| compound | symmetry | case | theory | remark | γ_surf [J/m2] |
|---|---|---|---|---|---|
| tetragonal Al3Co2Fe | P4/mmm | (110)-oriented surface, thickness t = 8.0 Å | PET-OMat-S (machine-learned potential) | - | 2.08 |
| tetragonal CuMg3Rh2 | P4/mmm | (101)-oriented surface, thickness t = 11.9 Å | optB88-vdW | doubtful: it includes the strain energy of another functional's geometry | 1.83 |
| tetragonal AgAuZr2 | I4/mmm | (100)-oriented surface, thickness t = 8.5 Å | r²SCAN+SOC | doubtful: it includes the strain energy of another functional's geometry | 1.51 |
| hexagonal caesium hydride | P6_3/mmc | (10-10)-oriented surface, thickness t = 14.9 Å | PET-OMAD-S+D3(BJ) (machine-learned potential) | - | 0.33 |
| trigonal Ga3Y2Zn | P3m1 | (11-20)-oriented surface, thickness t = 8.7 Å | DFT-HSE06 | doubtful: it includes the strain energy of another functional's geometry | 1.25 |
| tetragonal AgCd2GaO4 | I-42m | (100)-oriented surface, thickness t = 12.8 Å | DFT-HSE06 | doubtful: it includes the strain energy of another functional's geometry | 1.13 |
| hexagonal AlNSiTi | P6_3mc | (11-20)-oriented surface, thickness t = 5.7 Å | DFT-r2SCAN | doubtful: the cells may differ in a second way, such as a distortion that only some of them made, so their differences needn't come from the stated change | 0.73 |
| Ni2Al5 | C2/c | (001) surface, 6.6 Å film | DFT-r2SCAN | doubtful: it includes the strain energy of another functional's geometry | 1.59 |
| tetragonal Pd4RuSc5 | P4/mmm | (110)-oriented surface, thickness t = 9.1 Å | HSE03 | doubtful: it includes the strain energy of another functional's geometry | 1.44 |
| trigonal Al3InN2P2 | P3m1 | (11-20)-oriented surface, thickness t = 8.8 Å | DFT-PBEsol | - | 0.13 |
| orthorhombic germanium(IV) oxide | Pnma | (100)-oriented surface, thickness t = 7.2 Å | DFT (LDA) | doubtful: it includes the strain energy of another functional's geometry | 1.15 |
| hexagonal CoRu2 | P-6m2 | (11-20)-oriented surface, thickness t = 7.9 Å | DFT-HSE06 | doubtful: it includes the strain energy of another functional's geometry | 2.48 |
| trigonal CrFe3Sb4 | P-3m1 | (10-10)-oriented surface, thickness t = 3.4 Å | MACE-MPA-0 (machine-learned potential) | - | 0.88 |
| orthorhombic In2Mg5Sr | Immm | (010)-oriented surface, thickness t = 13.0 Å | PET-OMat-S (machine-learned potential) | - | 0.53 |
| orthorhombic CoSiZr | Pnma | (100)-oriented surface, thickness t = 9.6 Å | PET-OMat-S (machine-learned potential) | - | 2.17 |
| NiSeO3 | Pnma | (100) surface, 11.7 Å film | r²SCAN+rVV10 | not the ground state; doubtful: it includes the strain energy of another functional's geometry | 0.88 |
| YB2C | Pbam | (010) surface, 13.6 Å film | DFT-r2SCAN | - | 2.68 |
| Rh3NiGa2 | P4/mmm | (110) surface, 8.4 Å film | DFT-r2SCAN | - | 1.73 |
| AgCu4 | P4/nmm | (101) surface, 10.7 Å film | PET-OMAD-S (machine-learned potential) | - | 1.70 |
| tetragonal At4Au2Zn | I-42m | (101)-oriented surface, thickness t = 5.7 Å | DFT-r2SCAN | doubtful: it includes the strain energy of another functional's geometry | -0.01 |
| TiAlN | I-4m2 | (100) surface, 8.3 Å film | DFT-r2SCAN | - | 1.12 |
| tetragonal PdTl2 | I4/mcm | (101)-oriented surface, thickness t = 10.9 Å | SG4 | doubtful: it includes the strain energy of another functional's geometry | 0.65 |
| cubic F6FeY | Fm-3m | (001)-oriented surface, thickness t = 8.2 Å | PET-OMat-S (machine-learned potential) | - | 0.51 |
| In2Al2AsSb3 | P1 | (010) surface, 4.4 Å film | DFT-r2SCAN | - | 0.45 |
| tetragonal Cd2HgS2Te | I-4m2 | (100)-oriented surface, thickness t = 8.6 Å | DFT-HSE06 | - | 0.23 |
| tetragonal Nb2Si2Ti | P4/mbm | (100)-oriented surface, thickness t = 10.0 Å | r²SCAN+SOC | doubtful: it includes the strain energy of another functional's geometry | 2.94 |
| Bi5Se8 | F-43m | (001) surface, 11.9 Å film | DFT-PBEsol | - | 0.17 |
| orthorhombic CoMo3Ni2Si3 | Imm2 | (010)-oriented surface, thickness t = 4.0 Å | MS-B86bl | doubtful: it includes the strain energy of another functional's geometry | 2.01 |
| NbRhNi | Amm2 | (100) surface, 5.8 Å film | r²SCAN+rVV10 | - | 2.80 |
| GeSiO4 | Pc | (010) surface, 14.2 Å film | DFT-r2SCAN | - | 1.67 |
| monoclinic Pb4Se2SnTe3 | C2/m | (010)-oriented surface, thickness t = 4.4 Å | DFT-PBEsol | - | 0.25 |
| rhombohedral Co3Cu3Pt | R3m | (11-20)-oriented surface, thickness t = 5.1 Å | DFT-PBEsol | - | 2.16 |